Calculated properties

Crystal, Space group, Method, Result, measured
PrMgPt, "P-62m, hexagonal", r²SCAN, pressure coefficient of the highest-frequency mode 5.0 cm-1/GPa; mode gamma of the highest-energy phonon 1.46; lowest Grüneisen parameter among modes from 50 cm-1 upward 1.31; bulk modulus 81 GPa, -
Cs2MgFe(CN)6, "Fm-3m, cubic", r²SCAN, pressure coefficient of the highest-frequency mode 12.1 cm-1/GPa; mode gamma of the highest-energy phonon 0.30; lowest Grüneisen parameter among modes from 50 cm-1 upward -0.62; bulk modulus 55 GPa, -
Y3MnGaS7, "P6_3, hexagonal", r²SCAN, pressure coefficient of the highest-frequency mode 6.5 cm-1/GPa; mode gamma of the highest-energy phonon 1.05; lowest Grüneisen parameter among modes from 50 cm-1 upward -0.3; bulk modulus 62 GPa, -
Ni2FeSe4, C2/m, r²SCAN, pressure coefficient of the highest-frequency mode 4.2 cm-1/GPa; mode gamma of the highest-energy phonon 1.24; lowest Grüneisen parameter among modes from 50 cm-1 upward -0.1; bulk modulus 67 GPa, -
La3Si6N11, P4bm, r²SCAN, pressure coefficient of the highest-frequency mode 8.7 cm-1/GPa; mode gamma of the highest-energy phonon 1.23; lowest Grüneisen parameter among modes from 50 cm-1 upward -0.61; bulk modulus 161 GPa, -
Y(SeO3)F, "P2_1/m, monoclinic", r²SCAN, pressure coefficient of the highest-frequency mode 3.5 cm-1/GPa; mode gamma of the highest-energy phonon 0.23; bulk modulus 56 GPa, -
half-Heusler MnNiSb, F-43m, r²SCAN, pressure coefficient of the highest-frequency mode 4.2 cm-1/GPa; mode gamma of the highest-energy phonon 2.00; lowest Grüneisen parameter among modes from 50 cm-1 upward 1.98; bulk modulus 110 GPa, -
MgCdGe2As4, "I-4, tetragonal", r2SCAN+rVV10, pressure coefficient of the highest-frequency mode 7.9 cm-1/GPa; mode gamma of the highest-energy phonon 1.65; lowest Grüneisen parameter among modes from 50 cm-1 upward -2.2; bulk modulus 63 GPa, -
ZrSe2, "R-3m, rhombohedral", r2SCAN+rVV10, pressure coefficient of the highest-frequency mode 1.9 cm-1/GPa; mode gamma of the highest-energy phonon 0.20; lowest Grüneisen parameter among modes from 50 cm-1 upward 0.2; bulk modulus 27 GPa, -
MnFeB3, "Cmcm, orthorhombic", r²SCAN, pressure coefficient of the highest-frequency mode 5.0 cm-1/GPa; mode gamma of the highest-energy phonon 1.23; lowest Grüneisen parameter among modes from 50 cm-1 upward 0.71; bulk modulus 219 GPa, -
Pb2O3, "P2_1/c, monoclinic", r²SCAN, pressure coefficient of the highest-frequency mode 8.1 cm-1/GPa; mode gamma of the highest-energy phonon 1.11; lowest Grüneisen parameter among modes from 50 cm-1 upward -1.4; bulk modulus 77 GPa, -
BaMnP2O7, "P-1, triclinic", r2SCAN+U, pressure coefficient of the highest-frequency mode -2.0 cm-1/GPa; mode gamma of the highest-energy phonon -0.09; lowest Grüneisen parameter among modes from 50 cm-1 upward -2.2; bulk modulus 52 GPa, -
FeB4O7, "P2_1/m, monoclinic", r2SCAN+U, pressure coefficient of the highest-frequency mode 3.9 cm-1/GPa; mode gamma of the highest-energy phonon 0.75; lowest Grüneisen parameter among modes from 50 cm-1 upward -2.8; bulk modulus 228 GPa, -
Ga2Hf5N3, R-3m, r²SCAN, pressure coefficient of the highest-frequency mode 4.0 cm-1/GPa; mode gamma of the highest-energy phonon 1.36; lowest Grüneisen parameter among modes from 50 cm-1 upward 1.36; bulk modulus 186 GPa, -
G-phase Zr6Ni16Ge7, -, r²SCAN, pressure coefficient of the highest-frequency mode 3.4 cm-1/GPa; mode gamma of the highest-energy phonon 2.09; lowest Grüneisen parameter among modes from 50 cm-1 upward 1.6; bulk modulus 189 GPa, -
AgMg2InTe4, "I-42m, tetragonal", r2SCAN+rVV10, pressure coefficient of the highest-frequency mode 8.0 cm-1/GPa; mode gamma of the highest-energy phonon 1.27; lowest Grüneisen parameter among modes from 50 cm-1 upward -1.3; bulk modulus 41 GPa, -
Y6TeO12, "R-3, rhombohedral", r²SCAN, pressure coefficient of the highest-frequency mode 5.4 cm-1/GPa; mode gamma of the highest-energy phonon 1.18; lowest Grüneisen parameter among modes from 50 cm-1 upward 0.84; bulk modulus 154 GPa, -
ScPtSn, "P-62m, hexagonal", r²SCAN, pressure coefficient of the highest-frequency mode 3.7 cm-1/GPa; mode gamma of the highest-energy phonon 1.95; lowest Grüneisen parameter among modes from 50 cm-1 upward 1.1; bulk modulus 126 GPa, -
Co4MnSe8, "F-43m, cubic", r²SCAN, pressure coefficient of the highest-frequency mode 4.3 cm-1/GPa; mode gamma of the highest-energy phonon 1.07; lowest Grüneisen parameter among modes from 50 cm-1 upward -0.1; bulk modulus 67 GPa, -
L21 ScPt2In, -, r²SCAN, pressure coefficient of the highest-frequency mode 3.0 cm-1/GPa; mode gamma of the highest-energy phonon 2.14; lowest Grüneisen parameter among modes from 50 cm-1 upward 2.14; bulk modulus 157 GPa, -
Li6Si2O7, "P-42_1m, tetragonal", r²SCAN, pressure coefficient of the highest-frequency mode 6.5 cm-1/GPa; mode gamma of the highest-energy phonon 0.52; lowest Grüneisen parameter among modes from 50 cm-1 upward 0.31; bulk modulus 86 GPa, -
BaZn(SeO3)2, "P2_1/c, monoclinic", r²SCAN, pressure coefficient of the highest-frequency mode 7.3 cm-1/GPa; mode gamma of the highest-energy phonon 0.25; bulk modulus 30 GPa, -
FeCo6Al5, "Cmmm, orthorhombic", r²SCAN, pressure coefficient of the highest-frequency mode 3.8 cm-1/GPa; mode gamma of the highest-energy phonon 1.65; lowest Grüneisen parameter among modes from 50 cm-1 upward 1.46; bulk modulus 180 GPa, -
BaBi2O6, "P-31m, trigonal", r²SCAN, pressure coefficient of the highest-frequency mode 6.1 cm-1/GPa; mode gamma of the highest-energy phonon 0.74; lowest Grüneisen parameter among modes from 50 cm-1 upward -0.5; bulk modulus 70 GPa, -
tetragonal LaOF, -, r²SCAN, pressure coefficient of the highest-frequency mode 4.1 cm-1/GPa; mode gamma of the highest-energy phonon 0.95; lowest Grüneisen parameter among modes from 50 cm-1 upward 0.95; bulk modulus 114 GPa, -
Ag2CdSnSe2S2, "Fmm2, orthorhombic", r2SCAN+rVV10, pressure coefficient of the highest-frequency mode 7.1 cm-1/GPa; mode gamma of the highest-energy phonon 1.24; lowest Grüneisen parameter among modes from 50 cm-1 upward -1.0; bulk modulus 57 GPa, -
PrPtAl, "Pnma, orthorhombic", r²SCAN, pressure coefficient of the highest-frequency mode 4.6 cm-1/GPa; mode gamma of the highest-energy phonon 1.81; lowest Grüneisen parameter among modes from 50 cm-1 upward 1.1; bulk modulus 106 GPa, -
cubic ZnIn2S4, -, r²SCAN, pressure coefficient of the highest-frequency mode 7.0 cm-1/GPa; mode gamma of the highest-energy phonon 1.54; lowest Grüneisen parameter among modes from 50 cm-1 upward -0.6; bulk modulus 79 GPa, -
LaScS3, "Pnma, orthorhombic", r²SCAN, pressure coefficient of the highest-frequency mode 6.0 cm-1/GPa; mode gamma of the highest-energy phonon 1.31; lowest Grüneisen parameter among modes from 50 cm-1 upward 0.4; bulk modulus 78 GPa, -
YZrN2, "R-3m, rhombohedral", r²SCAN, pressure coefficient of the highest-frequency mode 3.7 cm-1/GPa; mode gamma of the highest-energy phonon 1.47; lowest Grüneisen parameter among modes from 50 cm-1 upward 1.47; bulk modulus 215 GPa, -
cotunnite-type PbBr2, Pnma, r2SCAN+rVV10, pressure coefficient of the highest-frequency mode 2.0 cm-1/GPa; mode gamma of the highest-energy phonon 0.40; lowest Grüneisen parameter among modes from 50 cm-1 upward 0.2; bulk modulus 26 GPa, -
zincblende GaSb, -, r2SCAN+rVV10, pressure coefficient of the highest-frequency mode 4.9 cm-1/GPa; mode gamma of the highest-energy phonon 1.21; lowest Grüneisen parameter among modes from 50 cm-1 upward 1.21; bulk modulus 56 GPa, bulk modulus 57 GPa (zincblende)